First-principles data

[r²SCAN] Y2Ni4CuAs3 [P-4m2]: mean Bader charge (Y) = 1.76 e, mean Bader charge (Ni) = -0.26 e, mean Bader charge (Cu) = -0.18 e, mean Bader charge (As) = -0.77 e
[r²SCAN] polarite (BiPbPd2): mean Bader charge (Pd) = -0.42 e, mean Bader charge (Pb) = 0.45 e, mean Bader charge (Bi) = 0.39 e
[r²SCAN] ZrLi4S4 [C2/m]: mean Bader charge (Li) = 0.89 e, mean Bader charge (Zr) = 2.22 e, mean Bader charge (S) = -1.45 e
[r²SCAN] Fe2CaGe2 [C2/m]: mean Bader charge (Ca) = 1.38 e, mean Bader charge (Fe) = 0.18 e, mean Bader charge (Ge) = -0.87 e
[r²SCAN+rVV10] KN2H6Cl [C2/c]: mean Bader charge (K) = 0.86 e, mean Bader charge (N) = -1.18 e, mean Bader charge (H) = 0.39 e, mean Bader charge (Cl) = -0.82 e
[r²SCAN] Zr2NiPd [Amm2]: mean Bader charge (Zr) = 1.54 e, mean Bader charge (Ni) = -1.38 e, mean Bader charge (Pd) = -1.70 e
[r²SCAN+rVV10] AuAg2FrS2 [C2/m]: mean Bader charge (Fr) = 0.83 e, mean Bader charge (Ag) = 0.27 e, mean Bader charge (Au) = -0.05 e, mean Bader charge (S) = -0.66 e
[r²SCAN] InCu2Pd5 [I4/mmm]: mean Bader charge (Pd) = -0.25 e, mean Bader charge (Cu) = 0.23 e, mean Bader charge (In) = 0.78 e
[r²SCAN] Ni3Lu2Si5 [Ibam]: mean Bader charge (Lu) = 1.66 e, mean Bader charge (Ni) = -0.91 e, mean Bader charge (Si) = -0.12 e
[r²SCAN] Ir19Y5Si12 [P-62m]: mean Bader charge (Y) = 1.83 e, mean Bader charge (Ir) = -1.35 e, mean Bader charge (Si) = 1.38 e
[r²SCAN+rVV10] Cs3KAu2H6 [P-3m1]: mean Bader charge (Cs) = 0.77 e, mean Bader charge (K) = 0.79 e, mean Bader charge (Au) = -0.35 e, mean Bader charge (H) = -0.40 e
[r²SCAN] GaCa2SbO6 [P2_1/c]: mean Bader charge (Ca) = 1.61 e, mean Bader charge (Ga) = 2.04 e, mean Bader charge (Sb) = 3.05 e, mean Bader charge (O) = -1.38 e
[r²SCAN+rVV10] HgTe [F-43m]: mean Bader charge (Hg) = 0.17 e, mean Bader charge (Te) = -0.17 e
[r²SCAN] TiNi12Al3 [P4/mmm]: mean Bader charge (Ti) = 1.45 e, mean Bader charge (Ni) = -0.63 e, mean Bader charge (Al) = 2.04 e
[r²SCAN+U] Ni3Rb4F10 [I4/mmm]: mean Bader charge (Rb) = 0.90 e, mean Bader charge (Ni) = 1.49 e, mean Bader charge (F) = -0.81 e
[r²SCAN] AgNi2S3 [P-3m1]: mean Bader charge (Ag) = 0.39 e, mean Bader charge (Ni) = 0.58 e, mean Bader charge (S) = -0.52 e
[r²SCAN+rVV10] Np2KCs3Te6 [C2/m]: mean Bader charge (Cs) = 0.76 e, mean Bader charge (K) = 0.78 e, mean Bader charge (Np) = 1.74 e, mean Bader charge (Te) = -1.09 e
[r²SCAN] EuLa2S4 [I-42d]: mean Bader charge (La) = 1.89 e, mean Bader charge (Eu) = 1.51 e, mean Bader charge (S) = -1.32 e
[r²SCAN] double perovskite TaScSr2O6 [P2_1/c]: mean Bader charge (Sr) = 1.63 e, mean Bader charge (Sc) = 2.10 e, mean Bader charge (Ta) = 2.99 e, mean Bader charge (O) = -1.39 e
[r²SCAN] RhZrHf2 [P4/mmm]: mean Bader charge (Hf) = 0.68 e, mean Bader charge (Zr) = 0.39 e, mean Bader charge (Rh) = -1.76 e
[r²SCAN] GaHf4N2 [Cmcm]: mean Bader charge (Hf) = 1.44 e, mean Bader charge (Ga) = -1.74 e, mean Bader charge (N) = -2.01 e
[r²SCAN] Mg23Ce6P [Fm-3m]: mean Bader charge (Ce) = 1.11 e, mean Bader charge (Mg) = -0.21 e, mean Bader charge (P) = -1.89 e
[r²SCAN] CrLa2O2Se2 [P-1]: mean Bader charge (La) = 2.00 e, mean Bader charge (Cr) = 1.28 e, mean Bader charge (O) = -1.35 e, mean Bader charge (Se) = -1.29 e
[r²SCAN+rVV10] Bi2Cs3I6Cl3 [P-3m1]: mean Bader charge (Cs) = 0.86 e, mean Bader charge (Bi) = 1.36 e, mean Bader charge (I) = -0.52 e, mean Bader charge (Cl) = -0.73 e